DFT results

With CHGNet 0.3.0 (machine-learned potential), we obtain for monoclinic ordered Sc0.5Al0.5N (No. 12) (ε_biax = -1.6% in the (010) plane) a volume of 9.9 Å³/atom. With SevenNet-0 (machine-learned potential), we obtain for rhombohedral Li2IrReO6 (No. 146) a volume of 10.2 Å³/atom. With PET-MAD-S 1.6 (machine-learned potential), we obtain for L11 NiCu (No. 166) (-0.8% uniaxial deformation along [1-100]) a volume of 10.8 Å³/atom. With PET-OMat-S (machine-learned potential), we obtain for HFeSe2 (Pnnm) (+2% biaxial strain in the (001) plane) a volume of 14.5 Å³/atom.